tetragonal Ca3Au2In (P4/mmm) was studied in r2SCAN, where its N(EF) equals 0.53 per eV per atom. orthorhombic BaIr2Al5 (Immm) was studied in r2SCAN, where its mean Bader charge on barium atoms equals 1.23 e, its mean Bader charge on iridium atoms equals -4.75 e and its mean Bader charge on aluminum atoms equals 1.65 e. orthorhombic Sr2Ag3In2 (Cmcm) was studied in r2SCAN (remark: metallic, and in good metals electrons carry most of the heat), where its B/G ratio equals 2.55, its longitudinal sound velocity vL equals 3.35 km s⁻¹, its shear wave velocity equals 1.70 km s⁻¹, its Debye velocity equals 1.91 km s⁻¹, its characteristic Debye temperature Θ equals 190 K and its minimum lattice thermal conductivity equals 0.42 W/(m·K). Ba3Fe2InO9 (P-3m1) was studied in r2SCAN+U, where its mean Bader charge on barium atoms equals 1.59 e, its mean Bader charge on iron atoms equals 1.95 e, its mean Bader charge on indium atoms equals 1.97 e and its mean Bader charge on oxygen atoms equals -1.18 e.